amorphous In-Ga-Zn oxide (In:Ga:Zn = 4:1:1), O atom (bonded to 3 In; 3.55 Å from the defect) at an O vacancy (charge 0; the missing O was bonded to 3 In; nearest metals In at 1.5 Å, In at 1.9 Å, In at 2.9 Å, In at 3.5 Å and In at 3.7 Å) by LAK on r2SCAN geometries (remark: such values missed their lab check; a learned potential made the glass; the structure isn't a minimum in HSE06) => ¹⁷O quadrupolar coupling constant C_Q 4.14 MHz
amorphous In-Zn oxide (In:Zn = 1:1), O atom (bonded to 4 Zn; 3.07 Å from the defect) at an O vacancy holding one H (charge +1; as H on metal; the missing O was bonded to 3 In and 1 Zn; nearest metals Zn at 2.0 Å, In at 2.2 Å, In at 2.2 Å, In at 2.7 Å and Zn at 3.3 Å) by LAK on r2SCAN geometries (remark: such values missed their lab check; a learned potential made the glass) => ¹⁷O quadrupolar coupling constant C_Q 2.67 MHz